Simulation summary

beta-SbBr3 was studied in r2SCAN+rVV10, where its number of 5s electrons per antimony atom in filled states equals 1.9, its occupied Sb 5s band centre relative to the VBM equals -7.44 eV, its number of 5p electrons per antimony atom in filled states equals 2.2, its number of 4p electrons per bromine atom in filled states equals 5.3 and its occupied Br 4p band centre relative to the VBM equals -1.55 eV.

Within r²SCAN, Sc6Ge2SiS3 (C2/m) is found to have a number of 3d electrons per scandium atom in filled states of 1.8, an occupied Sc 3d band center relative to the Fermi level of -2.51 eV, a number of 4s electrons per germanium atom in filled states of 1.4, an occupied Ge 4s band center relative to the Fermi level of -8.26 eV, a number of 4p electrons per germanium atom in filled states of 3.3 and an occupied Ge 4p band center relative to the Fermi level of -1.77 eV.

ordered In0.75Al1.25O3 (Ia-3d) was studied in r²SCAN, where its number of 5s electrons per indium atom in filled states equals 0.5, its occupied In 5s band centre relative to the VBM equals -4.74 eV, its number of 5p electrons per indium atom in filled states equals 0.7, its occupied In 5p band centre relative to the VBM equals -3.01 eV, its number of 3p electrons per aluminum atom in filled states equals 0.7 and its occupied Al 3p band centre relative to the VBM equals -3.38 eV.

BaY2Si2S8 (Cc) was studied in r²SCAN, where its number of 5p electrons per barium atom in filled states equals 6.0, its occupied Ba 5p band centre relative to the VBM equals -11.86 eV, its number of 4d electrons per yttrium atom in filled states equals 1.6, its number of 3p electrons per silicon atom in filled states equals 2.2, its number of 3p electrons per sulfur atom in filled states equals 4.8 and its occupied S 3p band centre relative to the VBM equals -2.10 eV.

Ce2N2Te (I4/mmm) was studied in r²SCAN, where its number of 5s electrons per tellurium atom in filled states equals 1.7, its occupied Te 5s band centre relative to the VBM equals -10.26 eV, its number of 5p electrons per tellurium atom in filled states equals 4.5 and its occupied Te 5p band centre relative to the VBM equals -1.76 eV.

Ba3GeN (C2/m) was studied in r2SCAN+rVV10, where its number of 2p electrons per nitrogen atom in filled states equals 4.7 and its occupied N 2p band centre relative to the VBM equals -1.99 eV.

thallium indium vanadium bromide (Tl2InVBr6) (P-1) was studied in r2SCAN+U+rVV10, where its number of 6s electrons per thallium atom in filled states equals 2.0, its occupied Tl 6s band centre relative to the VBM equals -4.27 eV, its number of 6p electrons per thallium atom in filled states equals 0.8, its number of 5s electrons per indium atom in filled states equals 1.9, its occupied In 5s band centre relative to the VBM equals -2.44 eV and its number of 5p electrons per indium atom in filled states equals 0.9.

NaSr4B3N6 (Im-3m) was studied in r²SCAN, where its number of 2p electrons per boron atom in filled states equals 1.6, its occupied B 2p band centre relative to the VBM equals -3.10 eV, its number of 2p electrons per nitrogen atom in filled states equals 4.4 and its occupied N 2p band centre relative to the VBM equals -2.21 eV.

barium magnesium gold antimonide (Ba2MgAu4Sb3) (P-4m2) was studied in r2SCAN+rVV10, where its number of 5p electrons per antimony atom in filled states equals 4.1 and its occupied Sb 5p band center relative to the Fermi level equals -3.41 eV.

calcium copper phosphide (CaCu5P2) (Immm) was studied in r²SCAN, where its number of 3d electrons per copper atom in filled states equals 9.7, its occupied Cu 3d band center relative to the Fermi level equals -3.43 eV, its number of 3p electrons per phosphorus atom in filled states equals 4.4 and its occupied P 3p band center relative to the Fermi level equals -4.45 eV.

Rb5GdCr4O16 (P2/m) was studied in r²SCAN, where its number of 3d electrons per chromium atom in filled states equals 3.9, its occupied Cr 3d band centre relative to the VBM equals -3.60 eV, its number of 2p electrons per oxygen atom in filled states equals 4.7 and its occupied O 2p band centre relative to the VBM equals -2.03 eV.

Within r2SCAN+rVV10, C8H7BrN2 (P21/c) is found to have a number of 4p electrons per bromine atom in filled states of 5.0 and an occupied Br 4p band centre relative to the VBM of -2.86 eV.

rubidium lithium zirconium sulfide (Rb2Li2ZrS4) (C2/m) was studied in r²SCAN, where its number of 4p electrons per rubidium atom in filled states equals 6.0, its occupied Rb 4p band centre relative to the VBM equals -10.44 eV, its number of 4d electrons per zirconium atom in filled states equals 2.5, its number of 3p electrons per sulfur atom in filled states equals 5.1 and its occupied S 3p band centre relative to the VBM equals -1.61 eV.

Within r²SCAN, Rh2O3(II) is found to have a number of 4d electrons per rhodium atom in filled states of 7.3, an occupied Rh 4d band centre relative to the VBM of -2.55 eV, a number of 2p electrons per oxygen atom in filled states of 4.8 and an occupied O 2p band centre relative to the VBM of -5.24 eV.

Within r²SCAN, Pt12In3Bi (P4/mmm) is found to have a number of 6s electrons per bismuth atom in filled states of 1.8, an occupied Bi 6s band center relative to the Fermi level of -11.36 eV, a number of 6p electrons per bismuth atom in filled states of 2.8 and an occupied Bi 6p band center relative to the Fermi level of -5.53 eV.

Within r²SCAN, SnIr3Te5 (P2/m) is found to have a number of 5s electrons per tellurium atom in filled states of 1.8, an occupied Te 5s band center relative to the Fermi level of -12.81 eV, a number of 5p electrons per tellurium atom in filled states of 4.0 and an occupied Te 5p band center relative to the Fermi level of -4.76 eV.